{"formula": "AsO5Ta", "sg": "P4/n", "case": "(100) surface, 13.3 Å slab", "xc": "HSE06 hybrid DFT", "theoretical bandgap energy [eV]": 4.39}
{"formula": "Mg2Pt3Si", "sg": "R-3m", "xc": "LDA (VWN)", "theoretical bandgap energy [eV]": 0.00}
{"formula": "ordered Sc2Te1.5Se1.5", "sg": "C2", "xc": "B1WC", "theoretical bandgap energy [eV]": 1.42}
{"formula": "B2GdRu2", "sg": "Fddd", "case": "(010) surface, 8.9 Å slab", "xc": "HSE06 hybrid DFT", "theoretical bandgap energy [eV]": 0.00}